Simulation summary

compound; symmetry; case; expt.; theory; remark; result
cubic CuAu7; Fm-3m, no. 225; -; -; DFT-r2SCAN; -; unit cell dimension a 8.153 Å
monoclinic Li3GaAl2O6; C2/m, no. 12; -; -; DFT-PBE; -; formation energy per atom -2.50 eV atom⁻¹
tantalum; -; (110)-cut slab, approximately 14 Å thick, with Fe on the outermost Ta sites; -; DFT-PBEsol; -; calculated bandgap energy 0.00 eV
monoclinic GeSi2N4; Cc, no. 9; -; -; DFT-PBE; -; "unit cell dimension a 6.578 Å; b lattice parameter 9.393 Å; c lattice constant 5.722 Å"
InAlPSb; R3m; (11-20) surface, 10.7 Å film; -; DFT-r2SCAN; -; electron affinity 4.14 eV
(11-20)-oriented layered LiTiO2 surface; -; film 8.6 angstroms in thickness; -; DFT-r2SCAN; -; calculated bandgap energy 0.00 eV
LuNi2B2C; I4/mmm; (100) surface, 8.7 Å film; -; DFT-PBE; -; "mean nearest-neighbor separation 1.832 Å; distance between the top and bottom atomic planes of the slab 7.128 Å; smallest interatomic separation 1.454 Å"
ZrGe2SiO8; Cmmm; (010) surface, 9.6 Å film; -; rigid-ion Morse (force field); -; surface energy σ 1.91 J/m2
rhombohedral Sb2Se2Te; R3m, no. 160; isolated sheet, 3 layers thick; -; PBE+D3(BJ); -; cleaving energy 0.49 J/m2
BiSbSeTe2; P2/m; -; -; PET-OMat-S+D3(BJ) (machine-learned potential); without LO-TO splitting; top zone-centre optical mode 167 cm^-1
(100)-oriented orthorhombic GeSi3 surface; Pmn21, no. 31; film thickness: 5.9 Å, termination: H; -; DFT-r2SCAN; -; "slab thickness between the outermost non-H nuclei 3.850 Å; shortest distance between non-H atoms 2.340 Å"
(0001)-oriented alpha-quartz germanium dioxide surface; P3221, no. 154; film 5.8 angstroms in thickness; bulk GeO2 (hexagonal, quartz type, P3121): band gap 6.6 eV; DFT-PBE; -; calculated bandgap energy 1.88 eV
(11-20)-oriented hexagonal titanium monosulfide surface; P-6m2, no. 187; film 11.4 angstroms in thickness; -; DFT-PBE; -; surface energy σ 1.65 J/m2
monoclinic TaNbWSe4S2; Cm, no. 8; isolated sheet, 2 layers thick; -; PBE+D3(BJ); doubtful; electron affinity 5.39 eV
monoclinic Li2ZrO3; C2/c; (010) surface, 4.5 Å film; -; BLYP; -; electron affinity 2.58 eV
InGaSe2; -; Pb_{In} in a sheet, 1/9 substitution; -; DFT-HSE06; doubtful; electron affinity 4.51 eV
Ti2Ni2SiGe; Pmn21; -; -; DFT-PBE; -; "mass density 6.369 g/cm³; mean nearest-neighbor separation 2.422 Å; unit cell dimension a 3.706 Å; b lattice parameter 6.223 Å; c lattice constant 7.096 Å; average bond length from Ge to its 9 closest atoms 2.535 Å"
(001)-oriented face-centered cubic platinum surface; -; film 6.0 angstroms in thickness; -; DFT (LDA); -; density of states within about 0.2 eV of the Fermi energy 1.933 states/eV per atom
rhombohedral Ta2MoWO11; R3m, no. 160; -; -; DFT (LDA); -; CBM effective mass 0.68 m0
(010)-oriented orthorhombic W5Mo surface; Cmmm, no. 65; film 6.8 angstroms in thickness; -; DFT (LDA); -; vacuum work function 4.85 eV
Au; Im-3m; (111) surface, 13.1 Å film; Au (Fm-3m): mean surface energy 1.39 J/m² (polycrystal); PET-OMat-S (machine-learned potential); -; surface energy σ 0.91 J/m2
hexagonal ScAgSn; P-62m, no. 189; -; -; DFT-r2SCAN; -; density of states within about 0.4 eV of the Fermi energy 0.240 states/eV per atom
(100)-oriented orthorhombic CoAgIr surface; Imm2, no. 44; film 5.4 angstroms in thickness; -; DFT-PBE; doubtful: it includes the strain energy of another functional's geometry; surface energy σ 2.23 J/m2
NiO; R-3m; Al substituting for Ni, 1 in 14; -; DFT-PBEsol; doubtful: the moment doesn't fit the electron count, so bands are partly filled on this k-mesh; "net spin magnetic moment per cell 1.604 μB; largest local spin magnetic moment μ_spin 1.258 μB"
tetragonal Sn2GeSi; P-4m2, no. 115; neutral Si_{Ge}, (001) biaxial strain ε = +0.5%, 32-atom cell, relative to the pure elements; -; DFT-PBEsol; -; E_form 0.22 eV
monoclinic Sc2InAlN4; P2/m, no. 10; neutral Al_{Sc} (site 2 of 2), 32-atom simulation cell, with respect to the elemental phases; -; DFT-PBEsol; -; E_form 1.50 eV
(11-20)-oriented trigonal ScInAlN3 surface; P3m1, no. 156; film 6.3 angstroms in thickness; -; PW91; -; electron affinity 4.19 eV
trigonal WMo3Se2Te6; P3m1, no. 156; -; -; rVV10; -; "unit cell dimension a 3.537 Å; c lattice constant 27.92 Å"
(110)-oriented orthorhombic Ni2GeSi surface; Pmm2, no. 25; film 6.8 angstroms in thickness; -; DFT-PBEsol; -; surface energy σ 1.03 J/m2
GeAsSe; -; Ga substituting for Ge (site 2 of 2) in a sheet, 1 in 8; -; r2SCAN+D3(BJ); -; VBM depth below vacuum 5.89 eV
trigonal W2CO; P3m1, no. 156; -; -; DFT-r2SCAN; doubtful: it includes the strain energy of another functional's geometry; formation energy per atom -0.24 eV atom⁻¹
NiGaS2BrCl; -; isolated sheet; -; DFT-HSE06; doubtful: a missing or small moment may come from starting with too little spin, or none; largest local spin magnetic moment μ_spin 0.000 μB